First-principles data

Compound; Symmetry; Method; Result
Ag12SnTe7; R-3; r2SCAN+rVV10; Fermi-level density of states g(EF) in the presence of SOC 0.011 per eV per atom
AgS2Sm; P43212, #96; r2SCAN; "NN Ag–S separation 2.48 angstrom; NN Sm–S separation 2.79 angstrom"
Pd4Au3Bi; I4/mmm; r2SCAN; "mean Bader atomic volume of palladium 15.9 Å³; mean Bader atomic volume of gold 18.3 Å³; mean Bader atomic volume of bismuth 18.7 Å³"
Li5Pt2Si; P-4m2, #115; r2SCAN; "Re(ε) at 633 nm -13; optical dielectric constant (imaginary part, 633 nm) 12"